DFT results

Formula	Space group	System	Method	Computed Eg [eV]
ordered BaS0.8Te0.2	Immm, #71	-	DFT-LDA	1.60
InBiS2	C2/m, #12	(010)-oriented surface, 5.6 Å thick	HSE06 hybrid DFT	1.13